Relaxed structures from a DFT study of these cases:
- a layer of atomic H on the Rh(100) surface; 15.5 H atoms/nm²
- subsurface interstitial H under the Rh(100) surface
- inward diffusion of H at the Rh(100) surface
- outward diffusion of H at the Rh(100) surface
- the transition state for diffusion of H into the Rh(100) surface

They can include metastable forms, forms that only their symmetry keeps from distorting, and reference structures, such as a clean host or a free molecule. Many lattices were held, and may come from another functional. Learned potentials proposed many of the starting structures, and made any amorphous part.

A slab (9 H and 48 Rh atoms), relaxed in rev-vdW-DF2 with the first 16 atoms held:
57
Lattice="7.6136 0 0 0 7.6136 0 0 0 23" pbc="T T F"
Rh 1.903 0 5.5
Rh 5.71 0 5.5
Rh 0 1.903 5.5
Rh 3.807 1.903 5.5
Rh 1.903 3.807 5.5
Rh 5.71 3.807 5.5
Rh 0 5.71 5.5
Rh 3.807 5.71 5.5
Rh 0 0 7.403
Rh 3.807 0 7.403
Rh 1.903 1.903 7.403
Rh 5.71 1.903 7.403
Rh 0 3.807 7.403
Rh 3.807 3.807 7.403
Rh 1.903 5.71 7.403
Rh 5.71 5.71 7.403
Rh 1.902 0.001 9.3
Rh 5.71 0 9.301
Rh 0.001 1.902 9.3
Rh 3.807 1.902 9.301
Rh 1.903 3.807 9.301
Rh 5.711 3.805 9.302
Rh 0.001 5.71 9.301
Rh 3.806 5.711 9.302
Rh 1.904 1.904 11.217
Rh 5.709 1.907 11.219
Rh 3.807 3.807 11.228
Rh 7.61 3.808 11.219
Rh 1.906 5.709 11.218
Rh 5.709 5.71 11.228
Rh 3.808 7.61 11.219
Rh 7.612 7.612 11.217
Rh 1.901 0.002 13.117
Rh 0.001 1.902 13.117
Rh 3.806 1.904 13.119
Rh 1.904 3.807 13.119
Rh 5.709 3.807 13.131
Rh 3.806 5.71 13.131
Rh 7.612 5.71 13.119
Rh 5.71 7.613 13.119
Rh 0.001 0.002 14.98
Rh 3.798 0.012 14.974
Rh 1.901 1.901 14.98
Rh 5.718 1.891 14.974
Rh 0.011 3.798 14.974
Rh 3.79 3.79 15.045
Rh 1.891 5.718 14.974
Rh 5.726 5.727 15.045
H 2.818 0.923 16.118
H 6.697 0.98 16.119
H 4.626 2.692 16.11
H 0.922 2.819 16.119
H 2.691 4.629 16.11
H 4.76 4.756 16.103
H 6.824 4.891 16.11
H 0.98 6.698 16.118
H 4.889 6.825 16.11

A slab (9 H and 48 Rh atoms), relaxed in rev-vdW-DF2 with the first 16 atoms held:
57
Lattice="7.6136 0 0 0 7.6136 0 0 0 23" pbc="T T F"
Rh 1.903 0 5.5
Rh 5.71 0 5.5
Rh 0 1.903 5.5
Rh 3.807 1.903 5.5
Rh 1.903 3.807 5.5
Rh 5.71 3.807 5.5
Rh 0 5.71 5.5
Rh 3.807 5.71 5.5
Rh 0 0 7.403
Rh 3.807 0 7.403
Rh 1.903 1.903 7.403
Rh 5.71 1.903 7.403
Rh 0 3.807 7.403
Rh 3.807 3.807 7.403
Rh 1.903 5.71 7.403
Rh 5.71 5.71 7.403
Rh 0 1.903 9.301
Rh 3.807 1.903 9.3
Rh 1.902 3.808 9.296
Rh 5.712 3.809 9.301
Rh 0 5.71 9.3
Rh 3.807 5.71 9.301
Rh 1.902 7.612 9.301
Rh 5.711 7.613 9.296
Rh 0.004 0.003 11.218
Rh 3.806 0.002 11.219
Rh 1.906 1.902 11.219
Rh 5.708 1.904 11.219
Rh 3.808 3.805 11.219
Rh 7.61 3.803 11.219
Rh 1.907 5.714 11.218
Rh 5.706 5.706 11.219
Rh 1.908 0.004 13.14
Rh 5.703 0.007 13.098
Rh 0 1.903 13.121
Rh 3.807 1.904 13.121
Rh 1.91 3.8 13.098
Rh 5.707 3.803 13.141
Rh 0 5.711 13.091
Rh 3.807 5.71 13.121
Rh 1.893 1.911 15.019
Rh 5.721 1.897 15.02
Rh 0.017 3.821 14.984
Rh 3.799 3.818 15.02
Rh 1.89 5.696 14.983
Rh 5.724 5.727 14.983
Rh 3.814 7.604 15.019
Rh 7.598 7.601 14.983
H 5.668 0.031 15.635
H 1.932 3.768 15.634
H 7.599 5.694 15.624
H 0.863 1.028 16.108
H 3.016 1.111 16.091
H 4.6 2.695 16.091
H 6.752 2.779 16.108
H 4.682 4.848 16.108
H 2.931 6.573 16.108

A slab (9 H and 48 Rh atoms), relaxed in rev-vdW-DF2 with the first 16 atoms held:
57
Lattice="7.6136 0 0 0 7.6136 0 0 0 23" pbc="T T F"
Rh 1.903 0 5.5
Rh 5.71 0 5.5
Rh 0 1.903 5.5
Rh 3.807 1.903 5.5
Rh 1.903 3.807 5.5
Rh 5.71 3.807 5.5
Rh 0 5.71 5.5
Rh 3.807 5.71 5.5
Rh 0 0 7.403
Rh 3.807 0 7.403
Rh 1.903 1.903 7.403
Rh 5.71 1.903 7.403
Rh 0 3.807 7.403
Rh 3.807 3.807 7.403
Rh 1.903 5.71 7.403
Rh 5.71 5.71 7.403
Rh 1.904 0 9.299
Rh 5.711 -0.001 9.297
Rh 0 1.903 9.299
Rh 3.806 1.904 9.297
Rh 1.903 3.807 9.3
Rh 5.71 3.807 9.299
Rh 0.001 5.71 9.3
Rh 3.807 5.71 9.299
Rh 0.001 0 11.218
Rh 3.808 0.001 11.212
Rh 1.903 1.904 11.218
Rh 5.709 1.903 11.213
Rh 3.807 3.808 11.219
Rh 7.611 3.805 11.226
Rh 1.906 5.713 11.226
Rh 5.71 5.71 11.219
Rh 1.907 0.005 13.124
Rh 5.706 0.005 13.118
Rh 3.811 1.9 13.118
Rh 7.611 1.898 13.123
Rh 1.91 3.8 13.106
Rh 5.705 3.804 13.124
Rh 3.812 5.713 13.124
Rh 7.608 5.716 13.106
Rh 7.606 0.006 14.999
Rh 1.912 1.898 15
Rh 5.713 1.907 14.982
Rh 0.003 3.807 15.004
Rh 3.813 3.799 15
Rh 1.901 5.707 15.003
Rh 5.706 5.719 15.003
Rh 3.803 7.609 14.982
H 1.729 3.976 15.631
H 0.132 5.545 15.605
H 3.19 2.52 16.045
H 6.313 7.012 16.038
H 0.955 0.95 16.131
H 4.753 0.957 16.112
H 6.651 2.839 16.128
H 4.76 4.757 16.131
H 2.87 6.673 16.127

A slab (9 H and 48 Rh atoms), relaxed in rev-vdW-DF2 with the first 16 atoms held:
57
Lattice="7.6136 0 0 0 7.6136 0 0 0 23" pbc="T T F"
Rh 1.903 0 5.5
Rh 5.71 0 5.5
Rh 0 1.903 5.5
Rh 3.807 1.903 5.5
Rh 1.903 3.807 5.5
Rh 5.71 3.807 5.5
Rh 0 5.71 5.5
Rh 3.807 5.71 5.5
Rh 0 0 7.403
Rh 3.807 0 7.403
Rh 1.903 1.903 7.403
Rh 5.71 1.903 7.403
Rh 0 3.807 7.403
Rh 3.807 3.807 7.403
Rh 1.903 5.71 7.403
Rh 5.71 5.71 7.403
Rh 1.903 0 9.299
Rh 5.71 0 9.295
Rh 0.001 1.904 9.299
Rh 3.807 1.903 9.299
Rh 1.904 3.807 9.301
Rh 5.71 3.807 9.299
Rh 0 5.71 9.3
Rh 3.806 5.71 9.299
Rh 0.001 0.001 11.213
Rh 1.905 1.903 11.223
Rh 5.712 1.904 11.213
Rh 3.808 3.805 11.223
Rh 7.613 3.808 11.223
Rh 1.902 5.711 11.223
Rh 5.71 5.71 11.213
Rh 3.807 7.612 11.212
Rh 1.904 0 13.125
Rh 5.711 -0.001 13.117
Rh 3.813 1.898 13.119
Rh 7.606 1.895 13.114
Rh 1.904 3.806 13.105
Rh 5.71 3.806 13.125
Rh 3.815 5.717 13.114
Rh 7.609 5.715 13.119
Rh 3.81 0.008 14.982
Rh 1.891 1.895 15.005
Rh 5.703 1.9 14.982
Rh 3.815 3.82 15.005
Rh 7.606 3.791 15.009
Rh 1.92 5.718 15.008
Rh 5.719 5.713 14.982
Rh 7.611 7.605 14.983
H 1.875 3.831 15.463
H 0.501 2.404 15.982
H 3.304 5.207 15.984
H 6.538 0.827 16.102
H 2.865 0.942 16.128
H 4.767 2.845 16.128
H 6.652 4.768 16.129
H 0.942 6.672 16.129
H 4.881 6.784 16.103

A slab (9 H and 48 Rh atoms), relaxed in rev-vdW-DF2 with the first 16 atoms held:
57
Lattice="7.6136 0 0 0 7.6136 0 0 0 23" pbc="T T F"
Rh 1.903 0 5.5
Rh 5.71 0 5.5
Rh 0 1.903 5.5
Rh 3.807 1.903 5.5
Rh 1.903 3.807 5.5
Rh 5.71 3.807 5.5
Rh 0 5.71 5.5
Rh 3.807 5.71 5.5
Rh 0 0 7.403
Rh 3.807 0 7.403
Rh 1.903 1.903 7.403
Rh 5.71 1.903 7.403
Rh 0 3.807 7.403
Rh 3.807 3.807 7.403
Rh 1.903 5.71 7.403
Rh 5.71 5.71 7.403
Rh 3.81 1.902 9.302
Rh 7.611 1.904 9.302
Rh 1.903 3.809 9.302
Rh 5.71 3.808 9.3
Rh 3.809 5.71 9.3
Rh 7.612 5.71 9.3
Rh 1.904 7.611 9.303
Rh 5.71 7.611 9.3
Rh 0.002 0.002 11.219
Rh 3.805 0.001 11.221
Rh 1.903 1.903 11.225
Rh 5.71 1.903 11.217
Rh 0.001 3.805 11.221
Rh 3.804 3.804 11.219
Rh 1.903 5.71 11.217
Rh 5.71 5.71 11.219
Rh 1.903 0.008 13.133
Rh 5.717 0.003 13.113
Rh 0.009 1.904 13.133
Rh 3.798 1.903 13.132
Rh 1.903 3.797 13.133
Rh 5.702 3.804 13.113
Rh 0.003 5.717 13.113
Rh 3.803 5.702 13.113
Rh 3.832 7.588 14.95
Rh 5.71 1.904 14.98
Rh 3.811 3.811 14.986
Rh 7.588 3.833 14.95
Rh 1.903 5.71 14.979
Rh 5.709 5.71 14.976
Rh 7.608 7.609 14.986
Rh 1.902 1.902 15.154
H 2.918 0.907 16.134
H 6.643 0.943 16.118
H 0.904 2.923 16.127
H 4.776 2.863 16.119
H 2.862 4.776 16.119
H 6.656 4.763 16.118
H 0.943 6.643 16.118
H 4.762 6.657 16.119
H 1.893 1.83 16.729

A slab (9 H and 48 Rh atoms), relaxed in rev-vdW-DF2 with the first 16 atoms held:
57
Lattice="7.6136 0 0 0 7.6136 0 0 0 23" pbc="T T F"
Rh 1.903 0 5.5
Rh 5.71 0 5.5
Rh 0 1.903 5.5
Rh 3.807 1.903 5.5
Rh 1.903 3.807 5.5
Rh 5.71 3.807 5.5
Rh 0 5.71 5.5
Rh 3.807 5.71 5.5
Rh 0 0 7.403
Rh 3.807 0 7.403
Rh 1.903 1.903 7.403
Rh 5.71 1.903 7.403
Rh 0 3.807 7.403
Rh 3.807 3.807 7.403
Rh 1.903 5.71 7.403
Rh 5.71 5.71 7.403
Rh 1.904 0.001 9.299
Rh 5.71 0.001 9.3
Rh 0.001 1.904 9.299
Rh 3.806 1.904 9.299
Rh 1.904 3.806 9.298
Rh 5.709 3.807 9.299
Rh 0.001 5.71 9.3
Rh 3.806 5.709 9.299
Rh 0.001 0 11.218
Rh 1.901 1.901 11.217
Rh 5.713 1.906 11.217
Rh 3.809 3.809 11.217
Rh 7.612 3.804 11.217
Rh 1.907 5.712 11.217
Rh 5.71 5.709 11.218
Rh 3.805 7.611 11.217
Rh 1.904 0.002 13.127
Rh 5.679 0.031 13.097
Rh 0.003 1.903 13.127
Rh 3.803 1.907 13.12
Rh 1.908 3.803 13.12
Rh 5.708 3.806 13.128
Rh 0.032 5.678 13.097
Rh 3.807 5.707 13.128
H 6.664 6.662 14.251
Rh 3.803 0.003 14.992
Rh 1.924 1.923 14.984
Rh 5.707 1.907 14.992
Rh 0.004 3.802 14.992
Rh 3.787 3.787 14.984
Rh 1.908 5.706 14.992
Rh 0.092 0.092 15.128
Rh 5.619 5.619 15.127
H 2.856 0.962 16.127
H 0.963 2.855 16.127
H 4.748 2.854 16.127
H 2.854 4.747 16.127
H 6.647 1.039 16.181
H 6.676 4.672 16.181
H 1.039 6.647 16.181
H 4.672 6.676 16.181

A slab (9 H and 48 Rh atoms), relaxed in rev-vdW-DF2 with the first 16 atoms held:
57
Lattice="7.6136 0 0 0 7.6136 0 0 0 23" pbc="T T F"
Rh 1.903 0 5.5
Rh 5.71 0 5.5
Rh 0 1.903 5.5
Rh 3.807 1.903 5.5
Rh 1.903 3.807 5.5
Rh 5.71 3.807 5.5
Rh 0 5.71 5.5
Rh 3.807 5.71 5.5
Rh 0 0 7.403
Rh 3.807 0 7.403
Rh 1.903 1.903 7.403
Rh 5.71 1.903 7.403
Rh 0 3.807 7.403
Rh 3.807 3.807 7.403
Rh 1.903 5.71 7.403
Rh 5.71 5.71 7.403
Rh 1.903 -0.001 9.298
Rh 5.712 0 9.299
Rh 0 1.902 9.299
Rh 3.807 1.903 9.301
Rh 1.903 3.808 9.299
Rh 5.71 3.807 9.301
Rh 0.001 5.711 9.298
Rh 3.805 5.71 9.299
Rh 7.612 0.002 11.219
Rh 1.895 1.904 11.214
Rh 5.712 1.901 11.219
Rh 0.008 3.806 11.214
Rh 3.805 3.809 11.219
Rh 1.906 5.708 11.219
Rh 5.71 5.718 11.214
Rh 3.807 7.605 11.214
Rh 5.712 0.001 13.132
Rh 3.762 1.858 13.082
Rh 7.613 1.901 13.132
Rh 1.905 3.809 13.132
Rh 5.755 3.851 13.082
Rh 0.009 5.72 13.126
Rh 3.805 5.709 13.132
Rh 1.894 7.604 13.126
H 4.756 2.857 14.133
Rh 1.897 1.899 14.994
Rh 0.006 3.812 14.994
Rh 1.894 5.719 14.993
Rh 5.715 5.717 14.994
Rh 0.008 7.605 14.993
Rh 3.802 7.607 14.994
Rh 5.767 1.846 15.122
Rh 3.748 3.865 15.124
H 2.858 0.954 16.128
H 0.951 2.855 16.131
H 6.659 4.756 16.128
H 0.951 6.662 16.139
H 4.758 6.662 16.131
H 6.731 0.882 16.222
H 4.759 2.855 16.188
H 2.782 4.831 16.224

A slab (9 H and 48 Rh atoms), relaxed in rev-vdW-DF2 with the first 16 atoms held:
57
Lattice="7.6136 0 0 0 7.6136 0 0 0 23" pbc="T T F"
Rh 1.903 0 5.5
Rh 5.71 0 5.5
Rh 0 1.903 5.5
Rh 3.807 1.903 5.5
Rh 1.903 3.807 5.5
Rh 5.71 3.807 5.5
Rh 0 5.71 5.5
Rh 3.807 5.71 5.5
Rh 0 0 7.403
Rh 3.807 0 7.403
Rh 1.903 1.903 7.403
Rh 5.71 1.903 7.403
Rh 0 3.807 7.403
Rh 3.807 3.807 7.403
Rh 1.903 5.71 7.403
Rh 5.71 5.71 7.403
Rh 1.904 0 9.308
Rh 5.71 0 9.301
Rh 0.006 1.897 9.299
Rh 3.8 1.897 9.299
Rh 1.904 3.806 9.301
Rh 5.71 3.807 9.272
Rh 0.007 5.717 9.299
Rh 3.801 5.716 9.299
Rh 0.005 0 11.236
Rh 3.801 0 11.236
Rh 1.904 1.898 11.236
Rh 5.711 1.865 11.233
Rh 0.038 3.806 11.233
Rh 3.769 3.808 11.233
H 5.706 3.802 11.213
Rh 1.903 5.716 11.236
Rh 5.709 5.748 11.233
Rh 1.903 0 13.148
Rh 5.71 0 13.149
Rh 1.903 3.807 13.149
Rh 0.005 1.898 13.153
Rh 3.802 1.899 13.152
Rh 5.71 3.807 13.178
Rh 0.004 5.715 13.152
Rh 3.801 5.716 13.153
Rh -0.001 -0.001 15.011
Rh 3.807 0.001 15.011
Rh 1.904 1.904 15.011
Rh 5.711 1.9 15.012
Rh 0.003 3.806 15.012
Rh 3.803 3.807 15.012
Rh 1.903 5.71 15.011
Rh 5.709 5.713 15.013
H 2.851 0.947 16.147
H 6.659 0.948 16.149
H 4.753 2.849 16.145
H 0.956 2.857 16.149
H 2.85 4.756 16.149
H 6.669 4.765 16.145
H 0.956 6.666 16.147
H 4.76 6.666 16.149

A slab (9 H and 48 Rh atoms), relaxed in rev-vdW-DF2 with the first 16 atoms held:
57
Lattice="7.6136 0 0 0 7.6136 0 0 0 23" pbc="T T F"
Rh 1.903 0 5.5
Rh 5.71 0 5.5
Rh 0 1.903 5.5
Rh 3.807 1.903 5.5
Rh 1.903 3.807 5.5
Rh 5.71 3.807 5.5
Rh 0 5.71 5.5
Rh 3.807 5.71 5.5
Rh 0 0 7.403
Rh 3.807 0 7.403
Rh 1.903 1.903 7.403
Rh 5.71 1.903 7.403
Rh 0 3.807 7.403
Rh 3.807 3.807 7.403
Rh 1.903 5.71 7.403
Rh 5.71 5.71 7.403
Rh 5.712 0.001 9.302
Rh 3.815 1.902 9.295
Rh 7.611 1.901 9.301
Rh 1.906 3.809 9.301
Rh 5.702 3.808 9.295
Rh 3.805 5.709 9.302
Rh 7.613 5.719 9.295
Rh 1.904 7.605 9.295
Rh 1.961 1.846 11.177
Rh 5.705 1.9 11.229
Rh 3.812 3.81 11.229
Rh 7.556 3.865 11.177
Rh 1.907 5.716 11.229
Rh 5.698 5.723 11.234
Rh 3.819 7.601 11.234
Rh 7.61 7.608 11.229
H 0.952 2.855 12.162
Rh 3.812 1.902 13.148
Rh 5.705 3.808 13.148
Rh 7.613 5.716 13.148
Rh 1.904 7.608 13.148
Rh 7.563 1.853 13.198
Rh 1.954 3.857 13.199
Rh 3.813 5.716 13.151
Rh 5.704 7.608 13.151
Rh 3.805 0.001 15.013
Rh 1.907 1.9 15.015
Rh 5.698 1.903 15.03
Rh 3.819 3.807 15.03
Rh 7.61 3.81 15.015
Rh 1.904 5.722 15.03
Rh 5.712 5.709 15.013
Rh 0 7.602 15.03
H 0.952 2.855 16.144
H 4.759 6.662 16.146
H 6.647 0.937 16.159
H 2.851 0.956 16.153
H 4.759 2.855 16.179
H 2.87 4.774 16.159
H 6.666 4.754 16.152
H 0.952 6.662 16.179

A slab (9 H and 48 Rh atoms), relaxed in rev-vdW-DF2 with the first 16 atoms held:
57
Lattice="7.6136 0 0 0 7.6136 0 0 0 23" pbc="T T F"
Rh 1.903 0 5.5
Rh 5.71 0 5.5
Rh 0 1.903 5.5
Rh 3.807 1.903 5.5
Rh 1.903 3.807 5.5
Rh 5.71 3.807 5.5
Rh 0 5.71 5.5
Rh 3.807 5.71 5.5
Rh 0 0 7.403
Rh 3.807 0 7.403
Rh 1.903 1.903 7.403
Rh 5.71 1.903 7.403
Rh 0 3.807 7.403
Rh 3.807 3.807 7.403
Rh 1.903 5.71 7.403
Rh 5.71 5.71 7.403
Rh 0.001 1.903 9.3
Rh 3.805 1.903 9.3
Rh 1.903 3.807 9.299
Rh 5.71 3.808 9.3
Rh 0.001 5.71 9.299
Rh 3.806 5.71 9.299
Rh 1.904 7.613 9.299
Rh 5.71 7.612 9.3
Rh 1.903 1.903 11.219
Rh 5.712 1.905 11.19
Rh 0.007 3.814 11.217
Rh 3.8 3.813 11.218
Rh 1.905 5.711 11.225
Rh 5.71 5.709 11.219
Rh 0.006 7.607 11.218
Rh 3.801 7.608 11.218
Rh 0.035 1.903 13.135
Rh 3.772 1.904 13.136
H 5.71 1.904 13.143
Rh 1.903 3.81 13.133
Rh 5.71 3.842 13.135
Rh 0.003 5.71 13.133
Rh 3.804 5.71 13.133
Rh 1.903 7.611 13.133
Rh 5.711 7.579 13.136
Rh 1.904 1.903 15.008
Rh 0.007 3.814 15.008
Rh 3.799 3.815 15.008
Rh 1.903 5.709 14.994
Rh 5.71 5.71 15.008
Rh 0.008 7.606 15.008
Rh 3.798 7.605 15.009
Rh 5.708 1.901 15.062
H 2.849 0.939 16.144
H 0.954 2.863 16.144
H 2.852 4.758 16.141
H 6.67 4.761 16.144
H 0.951 6.659 16.141
H 4.746 6.656 16.144
H 6.683 0.925 16.159
H 4.732 2.877 16.159

A slab (9 H and 48 Rh atoms), relaxed in rev-vdW-DF2 with the first 16 atoms held:
57
Lattice="7.6136 0 0 0 7.6136 0 0 0 23" pbc="T T F"
Rh 1.903 0 5.5
Rh 5.71 0 5.5
Rh 0 1.903 5.5
Rh 3.807 1.903 5.5
Rh 1.903 3.807 5.5
Rh 5.71 3.807 5.5
Rh 0 5.71 5.5
Rh 3.807 5.71 5.5
Rh 0 0 7.403
Rh 3.807 0 7.403
Rh 1.903 1.903 7.403
Rh 5.71 1.903 7.403
Rh 0 3.807 7.403
Rh 3.807 3.807 7.403
Rh 1.903 5.71 7.403
Rh 5.71 5.71 7.403
Rh 5.712 0.009 9.294
Rh 3.806 1.895 9.295
Rh 7.612 1.905 9.302
Rh 1.895 3.805 9.295
Rh 5.713 3.805 9.301
Rh 0.009 5.712 9.294
Rh 3.804 5.713 9.301
Rh 1.905 7.613 9.302
Rh 0.013 0.012 11.234
Rh 3.802 0.006 11.229
Rh 1.893 1.893 11.235
Rh 5.715 1.898 11.229
Rh 0.006 3.802 11.229
Rh 3.752 3.752 11.176
Rh 1.898 5.714 11.229
Rh 5.769 5.769 11.172
H 4.763 4.763 12.175
Rh 5.71 0.003 13.146
Rh 3.807 1.899 13.147
Rh 1.9 3.806 13.147
Rh 0.003 5.71 13.146
Rh 1.896 0.007 13.151
Rh 0.007 1.895 13.151
Rh 5.761 3.756 13.201
Rh 3.756 5.76 13.201
Rh 3.809 0.013 15.029
Rh 1.904 1.904 15.013
Rh 5.709 1.891 15.029
Rh 0.013 3.808 15.029
Rh 3.801 3.801 15.018
Rh 1.891 5.709 15.029
Rh 5.713 5.712 15.017
Rh 7.61 7.609 15.013
H 6.67 0.941 16.162
H 2.843 0.957 16.162
H 0.957 2.842 16.162
H 4.746 2.848 16.155
H 2.848 4.745 16.155
H 6.666 4.769 16.155
H 0.941 6.669 16.162
H 4.769 6.666 16.155

A slab (9 H and 48 Rh atoms), relaxed in rev-vdW-DF2 with the first 16 atoms held:
57
Lattice="7.6136 0 0 0 7.6136 0 0 0 23" pbc="T T F"
Rh 1.903 0 5.5
Rh 5.71 0 5.5
Rh 0 1.903 5.5
Rh 3.807 1.903 5.5
Rh 1.903 3.807 5.5
Rh 5.71 3.807 5.5
Rh 0 5.71 5.5
Rh 3.807 5.71 5.5
Rh 0 0 7.403
Rh 3.807 0 7.403
Rh 1.903 1.903 7.403
Rh 5.71 1.903 7.403
Rh 0 3.807 7.403
Rh 3.807 3.807 7.403
Rh 1.903 5.71 7.403
Rh 5.71 5.71 7.403
Rh 1.903 0 9.299
Rh 5.711 0 9.299
Rh 0 1.903 9.299
Rh 3.807 1.901 9.299
Rh 1.901 3.807 9.299
Rh 5.712 3.807 9.3
Rh 0 5.711 9.299
Rh 3.807 5.712 9.3
Rh 0 0 11.226
Rh 3.807 0.001 11.22
Rh 1.897 1.897 11.217
Rh 5.718 1.896 11.218
Rh 0.001 3.807 11.22
Rh 3.806 3.806 11.185
Rh 1.896 5.718 11.218
Rh 5.716 5.716 11.219
Rh 1.9 0.001 13.134
Rh 5.714 0 13.134
Rh 0.001 1.9 13.134
Rh 3.807 1.87 13.136
Rh 1.87 3.807 13.137
H 3.822 3.822 13.099
Rh 5.747 3.806 13.138
Rh 0 5.713 13.134
Rh 3.806 5.747 13.138
Rh 0.001 0.001 14.995
Rh 3.807 0.001 15.009
Rh 1.897 1.897 15.008
Rh 5.718 1.896 15.009
Rh 0 3.807 15.009
Rh 1.896 5.718 15.009
Rh 5.719 5.719 15.009
Rh 3.808 3.808 15.057
H 2.845 0.949 16.145
H 6.665 0.951 16.141
H 0.949 2.845 16.145
H 6.668 4.771 16.145
H 0.951 6.665 16.141
H 4.771 6.668 16.145
H 4.777 2.839 16.158
H 2.838 4.777 16.159
